Formula & Symmetry & Case & Functional & Remark & Result \\
\hline
m-zirconia & - & H at an interstitial site adjacent to H at an interstitial site, charge +1, spin 1/2, about C1 symmetry, nucleus: Zr with 7 O at 2.13 to 2.25 Å and 1 H at 2.39 Å, with the most spin & PBEsol on HSE06 geometries & not checked against measurements; this charge is never the stable one & quadrupole interaction constant eQV_zz/h for zirconium-91 -12.0 MHz \\
HfZrO4 (HZO) & Pc & O vacancy, polar orthorhombic phase, Hf and Zr in alternate (001) planes, charge +1, spin 1/2, on the O site with 1 Hf and 2 Zr at a mean 2.11 Å, about C1 symmetry, nucleus: Zr with 6 O at 2.10 to 2.22 Å, with the most spin & hybrid DFT (HSE06) & - & quadrupole interaction constant eQV_zz/h for zirconium-91 -56.1 MHz; electric field gradient asymmetry parameter 0.36; Voronoi spin population of the atom 0.276 electrons; local s-channel spin population (PAW-sphere projection) 0.026 electrons; net p-electron spin within the atom's projector augmented-wave sphere 0.008 electrons; N_d↑ − N_d↓ in the atom's PAW sphere 0.080 electrons \\